| formula | space group | theory | result |
|---|---|---|---|
| cubic Fe4WSc | F-43m | DFT-r2SCAN | stiffness coefficient c11 267 GPa; stiffness coefficient c12 111 GPa; stiffness coefficient c44 100 GPa |
| tetragonal ZnAgPtPd | P4mm | DFT-r2SCAN | electric field gradient V_zz at Pd 3.26 ×10²¹ V/m²; Pd quadrupolar asymmetry parameter η_Q 0.00; absolute value of eQV_zz/h at the palladium nucleus 52.0 MHz; maximum palladium nuclear quadrupole resonance (NQR) frequency 15.6 MHz; electric field gradient V_zz at Ag -1.96 ×10²¹ V/m²; Ag quadrupolar asymmetry parameter η_Q 0.00 |
| monoclinic Sn3CuSr3 | C2/m | DFT-r2SCAN | formation energy per atom -0.64 eV atom⁻¹ |
| Pd2CuAg | R3m | DFT-r2SCAN | formation energy per atom -0.07 eV atom⁻¹ |